Compound  System  Functional  Remark  Result
vacant O site near the interface of the HfO2/SiO2 stack on the (110) face of Si  0.2 Å past interface 1, in the a-SiO2 film covering the top (110) face of Si, site's bonded neighbours: 2 Si  TASK  one site in one model; one charge is only metastable; not converged with the cell's size; the same calculation in HSE06 missed its lab check  +2/+1 CTL with respect to the VBM of Si -0.02 eV; +2/0 CTL with respect to the VBM of Si -1.36 eV; 0/-2 CTL with respect to the VBM of Si 2.28 eV; -1/-2 CTL with respect to the VBM of Si 1.26 eV
Si-site B complexed with H in the vicinity of the Si(001)–SiO2 interface  at a depth of 7.8 Å in the Si from interface 1  TASK  one site in one model; one charge is only metastable; the passivant doesn't stay bonded at the defect; the same calculation in HSE06 missed its lab check  -1/-2 CTL with respect to the VBM of Si 1.45 eV